DFT results

Compound	Theory	Remark	Result
Si (110)/PdSi interface, with Al segregated at the interface	r2SCAN with HSE06 band edges	this method failed its lab check	φ_Bn 0.64 eV; φ_Bp 0.48 eV
TiSb2 (110)/MgMoN2 (10-14) stack	r2SCAN+rVV10	this method failed a lab check: work of separation	work of separation 2.95 J/m²
P63/mmc PdTe(10-10) on Pm-3m FeCo(110)	r2SCAN+rVV10	-	work of separation 2.02 J/m²; minimum interfacial distance 2.52 Å; contact potential difference (CPD) -0.04 eV
Ba2ZnO3 (001) grown on CuScO2 (11-20)	r2SCAN+rVV10 with HSE06 band edges	-	VBO (Ba2ZnO3 relative to CuScO2) -1.24 eV; CBO (Ba2ZnO3 relative to CuScO2) -0.42 eV
KLaO2 (10-14) grown on TaRuSb (110)	r2SCAN+rVV10 with HSE06 band edges	-	VBO (KLaO2 relative to TaRuSb) -2.22 eV; CBO (KLaO2 relative to TaRuSb) 1.66 eV
TiB2 (10-11)/InPS4 (100) stack	r2SCAN+rVV10	this method failed a lab check: work of separation	work of separation 1.45 J/m²
ScSi (010)/trigonal La2O3 (01-11) stack	r2SCAN+rVV10	this method failed a lab check: work of separation	work of separation 1.55 J/m²
CaSc2O4 (100) grown on InGaN2 (010) [wurtzite (10-10)]	r2SCAN+rVV10 with HSE06 band edges	-	VBO (CaSc2O4 relative to InGaN2) -0.72 eV; CBO (CaSc2O4 relative to InGaN2) 2.88 eV